amorphous In-Zn mixed oxide with a molar In-to-Zn ratio of 1:5, O atom (bonded to 5 Zn; 3.92 Å from the defect) at an O vacancy holding one H (charge -1; as H on metal; the missing O was bonded to 4 Zn; nearest metals Zn at 1.8 Å, Zn at 1.9 Å, Zn at 2.1 Å, Zn at 2.7 Å and Zn at 3.1 Å) by HSE06 on r²SCAN geometries (remark: such values missed their lab check; a learned potential made the glass; it may ionize in a larger cell; metals trap two of the electrons, and in HSE06 such forms are almost never as stable as charge +1) -> nuclear quadrupole coupling constant C_Q of ¹⁷O -1.31 MHz
amorphous In-Zn mixed oxide with a molar In-to-Zn ratio of 2:1, In atom (bonded to 5 O; 3.34 Å from the defect) at an O vacancy (charge +2; the missing O was bonded to 1 In and 3 Zn; nearest metals Zn at 2.0 Å, Zn at 2.0 Å, Zn at 2.3 Å, In at 2.7 Å and In at 3.3 Å) by r2SCAN meta-GGA (remark: such values missed their lab check, which had only other elements; a learned potential made the glass) -> ¹¹⁵In C_Q 195 MHz, η_Q 0.65
EtCp–SiCl bond scission in adsorbed cyclo[C(CH2CH3)(SiCl)CHCHCHCH] on Ni/Si-terminated NiSi(111) (both fragments adsorbed) by harmonic transition-state theory on rev-vdW-DF2 (remark: this method missed its lab check on barriers; the surface itself rearranges) -> 200 °C forward rate constant, log10(k/s⁻¹) 6.6, 300 °C forward rate constant, log10(k/s⁻¹) 7.8, 400 °C forward rate constant, log10(k/s⁻¹) 8.7
isolated neutral Mg–Xe diatomic system, lowest electronic state found, relative to the separate atoms by scalar-relativistic r²SCAN (remark: not checked against measurements) -> pair interaction energy at an interatomic distance of 1.1 Å 84.58 eV, pair interaction energy at an interatomic distance of 1.2 Å 60.70 eV, pair interaction energy at an interatomic distance of 1.3 Å 44.38 eV, pair interaction energy at an interatomic distance of 1.4 Å 32.66 eV, pair interaction energy at an interatomic distance of 1.5 Å 24.03 eV, pair interaction energy at an interatomic distance of 1.6 Å 17.64 eV